First-principles data

Task: estimate the r²SCAN+rVV10 result for CsGeBrF2 (P21/m, monoclinic).
Answer: average QTAIM charge of Cs 0.90 e, average QTAIM charge of Ge 1.32 e, average QTAIM charge of Br -0.65 e and average QTAIM charge of F -0.78 e

Task: estimate the DFT-r2SCAN result for AgPdF5 (Immm).
Answer: average QTAIM charge of Ag 1.18 e, average QTAIM charge of Pd 1.77 e and average QTAIM charge of F -0.59 e

Q: What does r²SCAN+rVV10 give for Sr2C2At (C2/c, monoclinic)?
A: The average QTAIM charge of Sr is 1.43 e, the average QTAIM charge of C is -1.01 e and the average QTAIM charge of At is -0.85 e.

Q: What does DFT-r2SCAN give for Sr4InSi3 (Pmm2)?
A: The average QTAIM charge of Sr is 1.32 e, the average QTAIM charge of In is -1.10 e and the average QTAIM charge of Si is -1.39 e.

Q: What does r²SCAN+rVV10 give for Y2N (R-3m)?
A: The average QTAIM charge of N is -2.10 e.

Q: What does DFT-r2SCAN give for Sc4RhAl (F-43m, cubic)?
A: The average QTAIM charge of Sc is 1.19 e, the average QTAIM charge of Rh is -2.84 e and the average QTAIM charge of Al is -1.76 e.

Task: estimate the r²SCAN+U result for Na4Ni3MnO8 (C2/m).
Answer: average QTAIM charge of Na 0.86 e, average QTAIM charge of Ni 1.37 e, average QTAIM charge of Mn 1.99 e and average QTAIM charge of O -1.19 e

Task: estimate the r²SCAN+rVV10 result for GaUCl6 (C2/m, monoclinic).
Answer: average QTAIM charge of Ga 0.83 e, average QTAIM charge of U 2.48 e and average QTAIM charge of Cl -0.55 e

Q: What does r²SCAN+U give for MgZnMn2O6 (R3, rhombohedral)?
A: The average QTAIM charge of Mg is 1.76 e, the average QTAIM charge of Zn is 1.38 e, the average QTAIM charge of Mn is 2.01 e and the average QTAIM charge of O is -1.20 e.

Q: What does DFT-r2SCAN give for Hf2Ti4Ga3C3 (C2/c, monoclinic)?
A: The average QTAIM charge of Hf is 1.70 e, the average QTAIM charge of Ti is 1.50 e, the average QTAIM charge of Ga is -1.01 e and the average QTAIM charge of C is -2.13 e.

Q: What does DFT-r2SCAN give for Nd2(C2O4)(HPO3)2·4H2O (P-1)?
A: The average QTAIM charge of Nd is 2.36 e, the average QTAIM charge of H is 0.39 e, the average QTAIM charge of C is 1.76 e, the average QTAIM charge of P is 3.67 e and the average QTAIM charge of O is -1.39 e.

Q: What does DFT-r2SCAN give for Hg2PuO5 (C2/c)?
A: The average QTAIM charge of Hg is 1.06 e, the average QTAIM charge of Pu is 2.68 e and the average QTAIM charge of O is -0.96 e.